Simulation summary

| formula | symmetry | case | functional | result |
|---|---|---|---|---|
| barium titanium sulfide (Ba<sub>3</sub>TiS<sub>5</sub>) | I4/mcm | - | r2SCAN+SOC | intrinsic carrier concentration n<sub>i</sub> at T = 900 K 8.7e+15 cm⁻³ |
| SrAgAsO<sub>4</sub> | Cmcm | electrons | HSE06+SOC | largest ratio of power factor to scattering time at 300 K 2.6 ×10¹⁰ W/(m K² s); largest ratio of power factor to scattering time at 600 K 7.4 ×10¹⁰ W/(m K² s); largest ratio of power factor to scattering time at 900 K 13 ×10¹⁰ W/(m K² s) |